First-principles data

[hybrid DFT (HSE06)] ζ-niobium pentoxide, Ca substituting for Nb (Ca_{Nb}) (remark: this charge state isn't settled): displacement of the Ca atom from the lattice site (charge -1) = 0.06 Å